- W$_3$Nb$_6$Sr$_3$NaTe$_3$O$_{36}$ (P1): r2SCAN density 5.59 g/cm³, energy above competing phases 66 meV/atom, cohesive energy 5.81 eV/atom, states at Fermi level 0.09 per eV per atom
- HfPtGe (hafnium platinum germanide) (Pnma): r2SCAN+D4 bulk modulus 194 GPa
- Mg$_2$V$_2$Rh$_5$Al intermetallic (R$\bar{3}$m): r2SCAN shear modulus 65 GPa, Young's modulus 174 GPa
- MgFeAs (P4/nmm), double counting: fixed, kelvin: 600: PBEsol+DMFT at 600 K with a fixed double counting, paramagnetic paramagnet's gap by DMFT 0.0 eV, paramagnet's largest lasting local moment along one axis by DMFT 2.30 μB, largest instantaneous local moment along one axis by DMFT 2.54 μB
- TiTa$_3$C (titanium tantalum carbide) (P2$_1$/m): r2SCAN density 12.88 g/cm³, energy above competing phases 116 meV/atom, cohesive energy 7.56 eV/atom, states at Fermi level 0.72 per eV per atom
- ZnGaCN$_3$ (P$\bar{4}$2$_1$m): HSE06+D3 energy of formation -0.25 eV per atom
- BaAuInO$_4$ (barium gold indium oxide) (P$\bar{4}$): r2SCAN calculated band gap 1.95 eV
- NiPd$_2$O$_3$ (nickel palladium oxide) (P1): r2SCAN+U density 7.61 g/cm³, energy above competing phases 108 meV/atom, states at Fermi level 0.25 per eV per atom
- LiV$_3$O$_4$ (lithium vanadium oxide) (P4$_1$22): r2SCAN+U spin polarisation of a current along its best direction 0.00 %, largest altermagnetic splitting 0.00 eV, mean altermagnetic splitting 0.000 eV, lead of the best altermagnetic order over the best other -6.1 meV per magnetic atom
- VSc$_2$ON$_2$ (P$\bar{3}$m1): r2SCAN (remark: the magnetic order is undecided) net moment 0.00 μB per atom
- NiMoCl$_6$ (nickel molybdenum chloride) (R$\bar{3}$): r2SCAN+U+rVV10 largest atomic moment 1.65 μB, magnetisation 0.00 T, lead of parallel spins over the best other order -62 meV per magnetic atom
- Pr$_4$Co$_3$O$_{10}$ (praseodymium cobalt oxide) (P2$_1$/c): r2SCAN+U (remark: 4f moments left out; the magnetic order is undecided) net moment 0.41 μB per atom